Simulation summary

Nb3Ge on Si(001) by r2SCAN -> interface energy 0.593 J/m²
CoSi2 on CdZnTe2(001) by r2SCAN -> interface energy 1.34 J/m²
Be on GaAs(001) by r2SCAN -> interface energy 1.60 J/m²
HfSi on Ge(111) by r2SCAN -> interface energy 0.727 J/m²